formula & symmetry & system & theory & remark & relaxed work of separation (both faces together) [J/m²] \\
\hline
Cu & Fm-3m & cleavage through a sheet of S on Cu sites in the (111) plane, 4.52 S per nm² or 1 per 4 primitive cells of the plane, neutral cell, cut between atomic planes 2.06 Å apart & PBEsol on rescaled r²SCAN geometries & not checked against measurements & 2.32 \\